First-principles data

AgCu₅Sn₂ [Pm], +2.4% uniaxial strain along [001]; revPBE; computed E_gap: 0.0 eV
Ga3AlAs4 [R3m], +3% uniaxial strain along [1-100]; PBEsol; average transverse strain: -0.674 %
Na₄SeSO₈ [F222], -3.6% uniaxial strain along [100], other dimensions held; PBEsol (remark: doubtful); hole effective mass (harmonic mean over directions): 4.350 m_0
TaNbP₂ [Imm2], +1% biaxial strain in the (100) plane; PBE; E_strained − E_unstrained: 3.197 meV/atom; direction-averaged in-plane stress σip (positive for tension): 3.090 GPa
inverse spinel zinc orthostannate [Imma]; GLLB-SC; computed E_gap: 2.8 eV
Bi₂IBr [Cm], +4.5% shear strain between [100] and [010]; PET-MAD-S 1.6+D3(BJ) (machine-learned potential); E_strained − E_unstrained: 2.750 meV/atom; shear stress: 0.507 GPa
GeSiO₄ [I4̄]; optB88-vdW; incompressibility: 36 GPa
HfMo₃N₄ [P3̄m1], -1.5% biaxial strain in the (0001) plane; r2SCAN; (0001) out-of-plane strain: 0.854 %